With LDA, we obtain for Au₂Sr (space group Imma, no. 74) a magnetic moment of 0.00 μB per atom.
Calculations on AlTa₃C₂ (space group P6₃/mmc, no. 194) with r2SCAN yield a magnetic moment of 0.00 μB per atom.
Calculations on Ti3Zn2O (space group P4132) with r²SCAN+rVV10 yield a shear modulus of 104 GPa and a Young's modulus of 255 GPa.
With PBEsol, we obtain for Sn₄Pb₁₁AgTe₁₆ (space group I4/mmm, no. 139) a density of 7.91 g/cm³, an energy above competing phases of 24 meV/atom and a states at Fermi level of 0.34 per eV per atom.
With r2SCAN, we obtain for Cu₃Se₂ (space group P4̄2₁m, no. 113) a bulk modulus of 83 GPa.
Calculations on ZrAg₄Se₄ (space group I4̄2m, no. 121) with r²SCAN+rVV10 yield a magnetic moment of 0.00 μB per atom.
With the study of adsorption in HSE06+D4 (starting from r²SCAN's structures), we obtain for a (111) slab of Ir₂CaB₂ (space group Fddd, no. 70) (slab: large) an adsorption energy of S by HSE06+D4 of -2.56 eV.
Calculations on a (0001) slab of TaScC (space group P3̄m1, no. 164) with r2SCAN yield a work function of 3.91 eV.
With r²SCAN+rVV10, we obtain for a (110) slab of Tl₃NaSe₄ (space group P4/mcc, no. 124) an ionization energy of 4.78 eV.
With DD-RSH-CAM with spin-orbit coupling, we obtain for cubic BAs (space group F-43m) a computed band gap of 1.73 eV. Experiment gives it a band gap of 1.8 eV (approximate value).
With r2SCAN, we obtain for a neutral Zn vacancy in Zn₂PtMn (space group Pmmn, no. 59) a change of the net moment by a vacancy of 0.15 μB.
Calculations on Sb₄TeO₁₆P₃ (space group Cm, no. 8) with vdW-DF-cx yield a density of 4.64 g/cm³ and an energy above competing phases of 102 meV/atom.